First-principles data

formula	system	method	remark	result
porous methylated silica glass (SiCOH) containing two CH3 groups per three Si (modeled by Si₂₇C₁₈O₄₅H₅₄)	one HF molecule, in one cell's bottleneck (nearest atom of the empty glass 2.26 Å from its center), at the TS, where the tightest contact is H···H at 2.10 Å	r2SCAN+rVV10	the glass is a bond-switching model; one of the path's saddles is unconfirmed, so the barrier may be too low; a lower path may be missing	Bader charge of the molecule -0.02 e; bond length in the molecule 0.936 Å; largest displacement of an atom of the glass 0.40 Å; strain energy of the glass 0.05 eV
SiO₂ (amorphous)	one triplet O2 molecule, at one cell's bottleneck, in a ring of 7 Si and 7 O atoms, centred 2.1 Å from the nearest atom of the undisturbed glass, closest contact O to O 2.59 Å, at the transition state	r2SCAN+rVV10	a learned potential made the glass; the search can miss sites where the gas takes an electron or reacts	Bader charge of the molecule -0.04 e; share of the free molecule's spin that stays on it 0.98; bond length in the molecule 1.226 Å; largest displacement of an atom of the glass 0.54 Å; strain energy of the glass 0.28 eV